crystal & symmetry & functional & formation enthalpy [eV atom⁻¹] \\
\hline
KLaTi2O6 & P4/mmm & r²SCAN & -3.35 \\